{"compound": "decomposition of surface-bound BCl₃ to surface-bound BCl₂ and chlorine adatom on Mo(321)", "method": "rev-vdW-DF2", "remark": "a reactant or product has no intact minimum", "length of the breaking Cl-B bond in the transition state [Å]": 2.10, "TS imaginary mode frequency with a frozen slab (absolute value) [cm⁻¹]": 137, "transition-state net Bader charge of the adsorbate [e]": -0.94, "zero-point energy correction to the forward activation energy [eV]": -0.02}
{"compound": "the reaction BCl2* → BCl* + Cl* on W(110)", "method": "rev-vdW-DF2", "length of the breaking Cl-B bond in the transition state [Å]": 2.23, "TS imaginary mode frequency with a frozen slab (absolute value) [cm⁻¹]": 161, "transition-state net Bader charge of the adsorbate [e]": -0.98, "zero-point energy correction to the forward activation energy [eV]": -0.02}